Computed values

Within MACE-MPA-0 (machine-learned potential), NiAg$_5$ intermetallic (Cmmm, no. 65) (+1.5% equibiaxial strain in (001)) is found to have a strain energy E$_s$ of 1.576 meV atom⁻¹ and an average in-plane stress (σ$_{xx}$ + σ$_{yy}$)/2 (tensile > 0) of 0.932 GPa.
Ti3TaNb2W3Al3 (Imm2) (-1% biaxial strain in the (001) plane) was studied in HISS+SOC, where its strain energy E$_s$ equals 2.533 meV atom⁻¹ and its average in-plane stress (σ$_{xx}$ + σ$_{yy}$)/2 (tensile > 0) equals -2.460 GPa.
Within HSE, AlB$_4$N$_4$P (R3m, no. 160) (shear strain of +2.4% between the [11$\bar{2}$0] and [1$\bar{1}$00] directions) is found to have a strain energy E$_s$ of 2.833 meV atom⁻¹ and a shearing stress (τ) of 4.786 GPa.
CaSn2S3 (I4/mmm) (+1.5% uniaxial strain along [100]) was studied in MN15, where its strain energy E$_s$ equals 1.455 meV atom⁻¹ and its uniaxial normal stress (compression negative) equals 1.043 GPa.